Calculated properties

According to DFT-PBEsol, tetragonal FePt<sub>2</sub>Ni<sub>3</sub> (P4/mmm) has a density of states within about 0.4 eV of the Fermi level of 1.257 states/eV per atom, a spin polarisation near the Fermi level of -41.37 %, an elastic constant C44 of 126.8 GPa and a largest spin moment on one atom of 2.742 μB. At the RPBE level, hexagonal Mn<sub>3</sub>Ir(0001) (P6<sub>3</sub>/mmc) (8.0 Å film) (remark: doubtful) shows a surface energy of 2.4 J/m².